a collision-limit estimate on r²SCAN-D4//PBE0-D3(BJ) predicts that the gas-phase reaction SiH3(OtBu) → SiH2(OtBu) + H (remark: not checked against measurements) has a log10 of an upper bound on the high-pressure rate constant in s⁻¹ (200 °C) of -23.5, a log10 of an upper bound on the high-pressure rate constant in s⁻¹ (300 °C) of -16.5 and a log10 of an upper bound on the high-pressure rate constant in s⁻¹ (400 °C) of -11.5.

HSE06 predicts that a vanadium-for-Ga substitution in monoclinic InGaZnO4 in P2/m, monoclinic (Ga and Zn ordered in rows, charge +1, spin 1/2, about Cs symmetry, nucleus: V with 5 O at 1.71 to 2.12 Å, part of the defect and with the most spin) (remark: not checked against measurements) has a quadrupole coupling eQVzz/h of ⁵¹V of -8.33 MHz and a field-gradient asymmetry η of 0.04.

r²SCAN on r²SCAN+rVV10 geometries predicts that a surface O atom (bonded to H and Si, and to Hf of the adsorbate; 0.7 Å below the adsorbate-free surface's top heavy atom) beside the adsorbed product of the step O-H* + O-Hf(OH)3* → (O)2Hf(OH)2* + H2O (earlier: HfCl4 binds at O-H and loses Cl as HCl, then H2O replaces the grafted group's Cl with OH, releasing HCl (three times)) on amorphous SiO2 with 4.1 OH per nm² (coverage 0.69 per nm²) (remark: one small patch, and a learned potential made the glass; the surface is metastable, as it has a lower form; the product may have lower forms) has a Bader charge of O (ground state) of -1.44 e and a Bader charge of O (with the core hole, counting its charge) of -1.02 e.

r²SCAN+rVV10 gives Ga:Hf0.5Zr0.5O2 in the antipolar Pbca phase, 6.25 cation% Ga, with compensating V_O on 1.56% of O sites (on a (001) polar-phase template at -3% epitaxial strain, in its own energetically favored orientation, one Hf15Zr15Ga2O63 quasirandom configuration) a volume per cation site of 32.65 Å³ and a mean in-plane stress (positive if tensile) of -3.8 GPa.

LAK on r²SCAN geometries gives an O atom (bonded to 2 In and 2 Zn; to 2 In and 1 Zn without the defect; 2.55 Å from the defect) at an O vacancy holding one H (charge +1; as H on metal; the missing O was bonded to 1 In and 3 Zn; nearest metals Zn at 2.0 Å, Zn at 2.1 Å, Zn at 2.4 Å, In at 2.5 Å and In at 3.0 Å) in amorphous oxide with a metal composition of In:Ga:Zn = 3:1:1 (remark: such values missed their lab check; a learned potential made the glass; the sign means little, as η is near 1) a quadrupole coupling C_Q of ¹⁷O of 3.81 MHz.

PBEsol on r²SCAN+rVV10 geometries predicts that bulk polar (Pca21) Hf0.5Zr0.5O2 (ordered alloy, at -1% biaxial strain in its (111) plane) (remark: not checked against measurements) has a computed band gap of 4.05 eV.

r²SCAN+rVV10 predicts that wurtzite-type GaN with magnesium substituted on 16.7% and silicon on 16.7% of the cation sites ((0001) film, biaxial strain ε = +2%, one quasi-random cation arrangement in a Ga32Mg8Si8N48 cell) (remark: not checked against measurements) has an electromechanical coupling kt² of 4.7 %.

ωB97M-V//ωB97X-D3(BJ) predicts that gaseous CF2=CH (name: 2,2-difluorovinyl radical) (remark: a ground state's spin is unsure) has an adiabatic ionization energy of 10.11 eV.

HSE06 on r²SCAN+rVV10 geometries predicts that a freestanding ZrO2 membrane with (100) faces and 6 cation layers, derived from the cubic Fm-3m polymorph (clean slab with symmetry constraints) (remark: not checked against measurements; keeps its phase only while its symmetry is held; the k-mesh can miss a band edge) has an ionisation energy (mean of both faces) of 7.69 eV, an electron affinity (mean of both faces) of 3.93 eV and a computed band gap (counting any surface states) of 3.76 eV.

ωB97M-V//ωB97X-D3(BJ) predicts that the gas-phase dissociative ionization e⁻ + CuCl(NMe3) → Cu(NMe3) + Cl⁺ + 2 e⁻ (remark: not checked against measurements) has a thermochemical threshold energy at 0 K of 18.02 eV.

LAK on r²SCAN geometries gives a Zn atom (bonded to 4 O; 2.99 Å from the defect) at interstitial H (charge +1; as a hydroxyl; nearest metals Zn at 2.3 Å, Ga at 2.4 Å, Ga at 2.8 Å, Zn at 3.0 Å and Zn at 3.1 Å) in amorphous Ga-Zn mixed oxide with a molar Ga-to-Zn ratio of 1:2 (remark: such values missed their lab check; a learned potential made the glass; includes a lasting rearrangement of the glass; the sign means little, as η is near 1) a quadrupole coupling C_Q of ⁶⁷Zn of -28.1 MHz.

optB88-vdW//rev-vdW-DF2 predicts that the reaction MoCp2Cl2* + Zn* → MoCp2Cl* + ZnCl* on Mo(110) (remark: this method puts whole depositions too far uphill) has a reaction energy (each species adsorbed separately) of -2.51 eV.